Computed values

At the r2SCAN+rVV10 level, the etch step *Ga + *AsH2 + HBr(g) → *Ga-Br + AsH3(g) (HBr turning AsH2 into AsH3; once the site has reacted with 1 HBr) on GaAs(110) with one OH on each top Ga and one H on each top As (1.35 nm² cell) (remark: the surface is metastable, as it has a lower form) shows a zero-point vibrational energy correction to the overall reaction energy, separated reactants to separated products of 0.01 eV.
At the PBEsol ΔSCF on r2SCAN+rVV10 geometries level, a Cl atom (bonded to B, and to Hf of the surface; accepting an H bond from N) of intact adsorbed BCl3 on aminated (001)-oriented monoclinic HfO2 with surface densities of 3.8 nm⁻² for bridging NH2 and 3.8 nm⁻² for bridging OH (coverage 0.95 per nm²) (remark: its lab check passed, but had no case like this; the surface is metastable, as it has a lower form) shows a Cl 2p3/2 binding energy (referenced to the vacuum level of the adsorbate-free surface, calibrated to one measured line) of 203.63 eV.